monoclinic Ba$_{6}$S$_{5}$Te in C2/m, #12, phosphorus substitutional on tellurium, 1 in 4 by r2SCAN meta-GGA → total spin moment per cell 1 Bohr magnetons, largest local magnetic moment (spin contribution) 0.715 Bohr magnetons
trigonal Sr$_{3}$VSi$_{2}$O$_{8}$ in P$\bar{3}$m1, #164, phosphorus substitutional on silicon, 1 in 6 by DFT (PBEsol) (remark: doubtful: the moment doesn't fit the electron count, so bands are partly filled on this k-mesh) → total spin moment per cell 9.873 Bohr magnetons, largest local magnetic moment (spin contribution) 2.359 Bohr magnetons